We ran optB88-vdW//r2SCAN+rVV10 on the reaction MoCl5 → MoCl4* + Cl* at a full inhibitor layer of benzoic acid (bound by PhCOOH + OH* → C7H5O2* + H2O; 4.5 per nm²), less one molecule per cell, on OH-terminated amorphous Al2O3 (7.2 OH nm⁻²) (1.11 nm² cell) (remark: not checked against measurements; from a constrained structure, not a true saddle; one patch of a glass that a learned potential made; the slab has a lower form) and found that its transition-state energy referenced to the reactants at infinite separation is 0.23 eV, its energy barrier with respect to the adsorbed state is 1.19 eV and its transition-state destabilization by the inhibitor (positive if raised), inhibited minus uninhibited surface at their respective best sites is 1.81 eV.
We ran transition-state theory on r2SCAN+rVV10 on the reaction NiCp2 → C10H9Ni* + H* (by C-H scission; NiCp2 = bis(cyclopentadienyl)nickel) at a full inhibitor layer of (dimethylamino)trimethylsilane (bound by SiMe3(NMe2) → SiC5H14N* + ½ H2; 1.9 per nm²), less one molecule per cell, on bare (0001) face of ruthenium (1.57 nm² cell, gas at 10 Pa) (remark: not checked against measurements; a higher saddle may lie on the way; with estimated vibrations) and found that its Ea(from adsorbed state, 250 °C) in the Arrhenius rate law is 1.24 eV, its log10 of the first-order pre-exponential factor for reaction of the adsorbed species in s⁻¹ at 250 °C is 13.1, its log10[k(250 °C)/s⁻¹] for the adsorbed precursor state reacting is 1.2, its log10 of the back-reaction rate constant in s⁻¹ at 250 °C is -2.3 and its log10 of the fraction of impinging molecules that react at 250 °C is 0.0.
When HfCl4 adsorbed on hydroxylated rutile SnO2(110), with 4.7 terminal OH and 4.7 bridging OH per nm² (1.29 nm² cell, gas at 10 Pa) is calculated with transition-state theory on ωB97M-V//r2SCAN+rVV10 (remark: not checked against measurements; sensitive to the slab's thickness), the log10 of the equilibrium site occupancy (fraction of sites) by the intact molecule at 250 °C, neglecting reactions is 0.0.
We ran transition-state theory on r2SCAN+rVV10 (no better than guessing on published processes) on the initial uptake of tricarbonyl(2,3-dimethylbutadiene)ruthenium with no inhibitor on bare Ru(0001) vs. bare amorphous HfO2 (precursor at 10 Pa) (remark: this method missed its lab check on sticking probabilities; first steps on ideal surfaces, not a film's selectivity; one patch of a glass that a learned potential made; the limits are for a further step that takes 1 s or no time; this approach missed its lab check on selectivity; uptake on Ru(0001) may be too high) and found that its lower limit of the log₁₀ uptake-rate ratio, Ru(0001) to bare HfO2, at 150 °C is 0.0, its lower limit of the log₁₀ uptake-rate ratio, Ru(0001) to bare HfO2, at 250 °C is 0.2, its lower limit of the log₁₀ uptake-rate ratio, Ru(0001) to bare HfO2, at 350 °C is 1.0, its upper limit of log10 of the uptake rate on Ru(0001) over that on bare HfO2 at 150 °C is 1.8, its upper limit of log10 of the uptake rate on Ru(0001) over that on bare HfO2 at 250 °C is 5.5 and its upper limit of log10 of the uptake rate on Ru(0001) over that on bare HfO2 at 350 °C is 7.0.